First-principles data

Within ωB97M-V/SMD//B3LYP-D4, the aqueous cleavage of the Si-C bond of Si(OSiH3)2(OH)-CH3 (a cluster model of a low-k organosilicate) by F⁻ with NH4⁺ (3 further explicit waters, etchant at 1 mol/L, its parts already together, direct path with no adduct) (remark: this method missed its lab check) is found to have a reactant complex (RC) electronic energy relative to infinitely separated reactants of -48.2 kJ mol⁻¹, an E_rel(TS) vs. separated reactants, Si-F forming, Si-C breaking, H transferred of 125.1 kJ mol⁻¹ and a ΔE_el(separated reactants → product complex) of -123.4 kJ mol⁻¹.
Within rev-vdW-DF2, adsorbed cyclo[CH(SiH3)CHCHCHCH] on tetragonal MoSi2(110) with Mo/Si termination (remark: this method missed its lab check; some starts fell apart, so it may be short-lived) is found to have an E_ad (negative = bound) of -2.46 eV and an E_f [SiH4(g)/CH4(g)/H2(g) reference] of 3.53 eV.